Crystal, Space group, System, Functional, Remark, Result
orthorhombic CoGeS, Pbca, -, DFT (r2SCAN), -, magnetic moment 0.00 μB per atom
monoclinic TaNb3V4O20, Pm, -, DD-RSH-CAM with spin-orbit coupling, -, calculated excess of the least direct gap over the band gap by DD-RSH-CAM 0.03 eV
Ag2MgGeSe4, I-4, -, r2SCANh, without LO-TO splitting, highest zone-center phonon 282 cm⁻¹
HfZr2N, Cmc21, (021) surface, DFT (r2SCAN), -, surface energy 2.18 J/m²
rhombohedral MgHfBr6, R3, -, r2SCAN+U, -, magnetic moment 0.00 μB per atom
eta-Zr3Zn3O, -, -, "r2SCAN+rVV10, with independent particles", -, film's extinction coefficient k at 193 nm 2.52; film's refractive index n at 193 nm 1.39
Cs3AlO3, P21/c, -, hybrid DFT (HSE06), -, calculated least direct gap 3.97 eV
delafossite copper indium oxide(01-12) surface, R-3m, -, DFT (r2SCAN), -, surface energy 0.80 J/m²